With rev-vdW-DF2, we obtain for CoCp2 adsorbed on bare W(110) (coverage 0.88 per nm², intact) (remark: partly dissociated, with a bond stretched by over 18%) a closest bonding distance of adsorbate Co to surface W of 2.56 Å.

With rev-vdW-DF2, we obtain for an ordered monolayer of the phosphonic acid C10H6F17O3P (R-PO(OH)2 → RPO3H* + H*, R = 1H,1H,2H,2H-perfluorodecyl, H* on a surface anion) on clean (101) facet of anatase-phase TiO$_{2}$ (2-molecule cell, 3.45 molecules/nm²) (remark: not checked against measurements) an energy of reaction per attached molecule starting from the unfunctionalised substrate and the gas (negative if downhill) of -2.79 eV and an area-normalized reaction energy with respect to the uncoated substrate and the vapor (negative values favorable) of -9.6 eV/nm².